{"compound": "cyclic C(CHC)CHCHCHCHCH adsorbed on the Ru(10-11) surface", "method": "rev-vdW-DF2", "remark": "this method missed its lab check", "formation energy referenced to gas-phase CH4 and H2 [eV]": 5.56}
{"compound": "nitrogen incorporated in place of oxygen in the amorphous InGaZnO4 network", "system": "at an O site originally bonded to In at 2.06 Å, Zn at 2.16 Å, In at 2.21 Å, In at 2.24 Å, Fermi level at the conduction band minimum, against ½N2 and ½O2", "method": "r2SCAN", "remark": "a learned potential made the glass; not checked against measurements, and a related check on crystals missed; one site in one model; includes a lasting rearrangement of the glass", "defect formation energy, q = -1 [eV]": 4.01}